DFT results

## amorphous Ga-Zn oxide (Ga:Zn = 5:1), O vacancy (charge +1; the missing O was bonded to 2 Ga and 1 Zn; nearest metals Ga at 1.8 Å, Zn at 2.0 Å, Ga at 2.7 Å, Ga at 3.2 Å and Ga at 3.7 Å)
HSE06 on r²SCAN geometries results
remark: not checked against measurements; a learned potential made the glass; this form is never the stable one in HSE06
In, Ga and H hyperfine-induced ESR width (SD of the full spectrum about its centre): 105.9 mT
rms EPR linewidth ΔB_rms (whole pattern, In, Ga and H hyperfine structure, top-contributing nucleus left out): 2.5 mT
participation ratio (PR) of the spin density as a fraction of a roughly 170-atom cell: 0.026

## amorphous In-Ga-Zn oxide (In:Ga:Zn = 3:1:2), O vacancy (charge +1; the missing O was bonded to 1 In and 2 Zn; nearest metals In at 2.0 Å, Zn at 2.1 Å, Zn at 2.2 Å, In at 3.3 Å and Ga at 3.5 Å)
HSE06 on r²SCAN geometries results
remark: not checked against measurements; a learned potential made the glass; this form is never the stable one in HSE06
In, Ga and H hyperfine-induced ESR width (SD of the full spectrum about its centre): 300.3 mT
rms EPR linewidth ΔB_rms (whole pattern, In, Ga and H hyperfine structure, top-contributing nucleus left out): 7.6 mT
participation ratio (PR) of the spin density as a fraction of a roughly 170-atom cell: 0.043

## a-Ga2O3, O vacancy holding one H (charge 0; as H on metal; the missing O was bonded to 3 Ga; nearest metals Ga at 1.7 Å, Ga at 2.0 Å, Ga at 2.2 Å, Ga at 3.0 Å and Ga at 3.4 Å)
LAK on r²SCAN geometries results
remark: not checked against measurements; a learned potential made the glass; this form is never the stable one in HSE06
In, Ga and H hyperfine-induced ESR width (SD of the full spectrum about its centre): 73.2 mT
rms EPR linewidth ΔB_rms (whole pattern, In, Ga and H hyperfine structure, top-contributing nucleus left out): 43.2 mT
participation ratio (PR) of the spin density as a fraction of a roughly 180-atom cell: 0.050

## low-density a-InGaZnO4 (ρ = 4.75 g/cm³), O vacancy (charge +1; the missing O was bonded to 2 In and 1 Zn; nearest metals In at 2.0 Å, In at 2.5 Å, Zn at 2.7 Å, Ga at 3.3 Å and In at 3.6 Å)
r2SCAN meta-GGA results
remark: not checked against measurements; a learned potential made the glass; this form is never the stable one in HSE06
In, Ga and H hyperfine-induced ESR width (SD of the full spectrum about its centre): 469.6 mT
rms EPR linewidth ΔB_rms (whole pattern, In, Ga and H hyperfine structure, top-contributing nucleus left out): 3.7 mT
participation ratio (PR) of the spin density as a fraction of a roughly 170-atom cell: 0.035

## non-crystalline In–Ga–Zn oxide with [In]:[Ga]:[Zn] = 1:1:4, interstitial H (charge 0; as H on metal; nearest metals Zn at 1.8 Å, Zn at 1.8 Å, Ga at 3.1 Å, In at 3.1 Å and Zn at 3.2 Å)
r2SCAN meta-GGA results
remark: not checked against measurements; a learned potential made the glass; the structure isn't a minimum in HSE06; this form is never the stable one in HSE06
In, Ga and H hyperfine-induced ESR width (SD of the full spectrum about its centre): 13.4 mT
rms EPR linewidth ΔB_rms (whole pattern, In, Ga and H hyperfine structure, top-contributing nucleus left out): 5.5 mT
participation ratio (PR) of the spin density as a fraction of a roughly 160-atom cell: 0.047

## non-crystalline In–Ga–Zn oxide with [In]:[Ga]:[Zn] = 10:1:1, O vacancy (charge +1; the missing O was bonded to 2 Ga and 1 Zn; nearest metals Ga at 1.8 Å, Ga at 1.9 Å, Zn at 2.1 Å, Ga at 3.2 Å and In at 3.5 Å)
r2SCAN meta-GGA results
remark: not checked against measurements; a learned potential made the glass; it may ionize in a larger cell; this form is never the stable one in HSE06
In, Ga and H hyperfine-induced ESR width (SD of the full spectrum about its centre): 46.4 mT
rms EPR linewidth ΔB_rms (whole pattern, In, Ga and H hyperfine structure, top-contributing nucleus left out): 37.2 mT
participation ratio (PR) of the spin density as a fraction of a roughly 180-atom cell: 0.069

## non-crystalline In–Ga–Zn oxide with [In]:[Ga]:[Zn] = 2:1:2, O vacancy holding one H (charge 0; as H on metal; the missing O was bonded to 2 In and 2 Zn; nearest metals Zn at 1.9 Å, In at 2.1 Å, In at 2.3 Å, Zn at 2.4 Å and Ga at 2.7 Å)
LAK on r²SCAN geometries results
remark: not checked against measurements; a learned potential made the glass; it may ionize in a larger cell; this form is never the stable one in HSE06
In, Ga and H hyperfine-induced ESR width (SD of the full spectrum about its centre): 106.0 mT
rms EPR linewidth ΔB_rms (whole pattern, In, Ga and H hyperfine structure, top-contributing nucleus left out): 11.4 mT
participation ratio (PR) of the spin density as a fraction of a roughly 160-atom cell: 0.039

## amorphous gallium zinc oxide with an atomic Ga:Zn ratio of 1:5, O vacancy (charge +1; the missing O was bonded to 1 Ga and 2 Zn; nearest metals Zn at 1.7 Å, Zn at 1.8 Å, Ga at 2.5 Å, Zn at 2.7 Å and Zn at 2.8 Å)
HSE06 on r²SCAN geometries results
remark: not checked against measurements; a learned potential made the glass; this form is never the stable one in HSE06
In, Ga and H hyperfine-induced ESR width (SD of the full spectrum about its centre): 0.5 mT
rms EPR linewidth ΔB_rms (whole pattern, In, Ga and H hyperfine structure, top-contributing nucleus left out): 0.3 mT
participation ratio (PR) of the spin density as a fraction of a roughly 150-atom cell: 0.049

## amorphous In-Ga-Zn oxide (In:Ga:Zn = 1:1:2), O vacancy (charge +1; the missing O was bonded to 2 Ga and 1 Zn; nearest metals Ga at 1.7 Å, Ga at 2.2 Å, Ga at 3.1 Å, Zn at 3.3 Å and Zn at 3.4 Å)
LAK on r²SCAN geometries results
remark: not checked against measurements; a learned potential made the glass; this form is never the stable one in HSE06
In, Ga and H hyperfine-induced ESR width (SD of the full spectrum about its centre): 67.0 mT
rms EPR linewidth ΔB_rms (whole pattern, In, Ga and H hyperfine structure, top-contributing nucleus left out): 30.9 mT
participation ratio (PR) of the spin density as a fraction of a roughly 160-atom cell: 0.052

## non-crystalline In–Ga–Zn oxide with [In]:[Ga]:[Zn] = 3:1:1, interstitial H (charge 0; as H on metal; nearest metals Zn at 1.7 Å, In at 1.9 Å, In at 3.4 Å, In at 3.5 Å and Zn at 3.6 Å)
LAK on r²SCAN geometries results
remark: not checked against measurements; a learned potential made the glass; the structure isn't a minimum in HSE06; this form is never the stable one in HSE06
In, Ga and H hyperfine-induced ESR width (SD of the full spectrum about its centre): 14.5 mT
rms EPR linewidth ΔB_rms (whole pattern, In, Ga and H hyperfine structure, top-contributing nucleus left out): 12.9 mT
participation ratio (PR) of the spin density as a fraction of a roughly 170-atom cell: 0.055

## amorphous indium zinc oxide with an atomic In:Zn ratio of 5:1, O vacancy (charge +1; the missing O was bonded to 3 In; nearest metals In at 2.1 Å, In at 2.5 Å, In at 2.6 Å, In at 3.1 Å and In at 3.3 Å)
LAK on r²SCAN geometries results
remark: not checked against measurements; a learned potential made the glass; it may ionize in a larger cell; this form is never the stable one in HSE06
In, Ga and H hyperfine-induced ESR width (SD of the full spectrum about its centre): 382.0 mT
rms EPR linewidth ΔB_rms (whole pattern, In, Ga and H hyperfine structure, top-contributing nucleus left out): 36.6 mT
participation ratio (PR) of the spin density as a fraction of a roughly 170-atom cell: 0.051

## amorphous indium gallium oxide with an atomic In:Ga ratio of 1:5, interstitial H (charge 0; as a hydroxyl; nearest metals Ga at 2.1 Å, Ga at 2.4 Å, In at 2.7 Å, Ga at 2.7 Å and Ga at 3.3 Å)
LAK on r²SCAN geometries results
remark: not checked against measurements; a learned potential made the glass; this form is never the stable one in HSE06
In, Ga and H hyperfine-induced ESR width (SD of the full spectrum about its centre): 120.7 mT
rms EPR linewidth ΔB_rms (whole pattern, In, Ga and H hyperfine structure, top-contributing nucleus left out): 9.3 mT
participation ratio (PR) of the spin density as a fraction of a roughly 180-atom cell: 0.025